Formula, Space group, System, Theory, Remark, Result
FeCu2SiSe4 (101) surface, "I-42m, tetragonal", "terminated by half a plane of Fe, with Se beneath", r2SCAN, -, filled surface-state position with respect to the VB maximum 0.10 eV; direction-averaged surface stress (tensile positive) -0.4 N/m
Sn2Ca3O7 (100) surface, "Cmc21, orthorhombic", "O-terminated, with Ca beneath", r2SCAN, -, filled surface-state position with respect to the VB maximum 0.26 eV; direction-averaged surface stress (tensile positive) 0.7 N/m
α-PbO2-type germanium dioxide (010) surface, -, "terminated by 2 O, with Ge beneath", r2SCAN, -, filled surface-state position with respect to the VB maximum 0.21 eV; bulk CBM minus lowest unoccupied surface-state energy 0.28 eV; direction-averaged surface stress (tensile positive) 3.9 N/m
beryllium diphosphide (BeP2), "C2/c, monoclinic", "(110) surface plane, terminated by 2 P, with BeP beneath", r2SCAN, -, filled surface-state position with respect to the VB maximum 0.19 eV; direction-averaged surface stress (tensile positive) 0.2 N/m
wolframite indium niobate (001) surface, -, "O-terminated, with O and InNb beneath", r2SCAN, -, filled surface-state position with respect to the VB maximum 0.41 eV; bulk CBM minus lowest unoccupied surface-state energy 0.14 eV; direction-averaged surface stress (tensile positive) 1.3 N/m
SnCuF6 (032) surface, "P-1, triclinic", "terminated by 3 F, with CuSn beneath", r2SCAN, -, filled surface-state position with respect to the VB maximum 0.13 eV; bulk CBM minus lowest unoccupied surface-state energy 0.32 eV; direction-averaged surface stress (tensile positive) 0.0 N/m
Al2TeS2 (100) surface, "I41md, tetragonal", "Al-terminated, with S and Al2Te2S2 beneath", r2SCAN+rVV10, -, filled surface-state position with respect to the VB maximum 0.15 eV; bulk CBM minus lowest unoccupied surface-state energy 1.21 eV; direction-averaged surface stress (tensile positive) -0.2 N/m
DyAlO3, Pnma, "(110) surface, ending in O over half a plane of O and Dy", r2SCAN, 4f levels left out, filled surface-state position with respect to the VB maximum 0.61 eV; bulk CBM minus lowest unoccupied surface-state energy 1.21 eV; direction-averaged surface stress (tensile positive) -0.2 N/m